First-principles data

With rev-vdW-DF2, we obtain for SiH3SiH2 on Si-terminated tetragonal MoSi2(112) with 2.4 (CH3)3CN nm⁻² preadsorbed (slab area 1.65 × 10⁻¹⁴ cm² per cell) a shortest bond from adsorbate Si to surface Si of 2.44 Å, a longest Si-H bond length within the adsorbate of 1.51 Å and a Si-Si bond length within the adsorbate of 2.37 Å.

With rev-vdW-DF2, we obtain for SiF3 adsorbed on (112)-oriented, Si-terminated tetragonal WSi2 after prior adsorption of 9.6 F atoms/nm² (slab area 1.24 × 10⁻¹⁴ cm² per cell) (remark: the surface itself rearranges; the layer rearranges into a higher form than its reference, and a lower one may exist; an adsorbed state may be short-lived; may include a further rebuilding of the surface) a shortest bond from adsorbate Si to surface Si of 2.36 Å and a F-Si bond length within the adsorbate of 1.59 Å.

With rev-vdW-DF2, we obtain for SiI adsorbed on the Si-terminated NiSi2(111) surface precovered with 15.6 Si atoms/nm² (slab area 1.15 × 10⁻¹⁴ cm² per cell) (remark: the surface itself rearranges) a shortest bond from adsorbate Si to surface Si of 2.41 Å and a Si-I bond length within the adsorbate of 2.49 Å.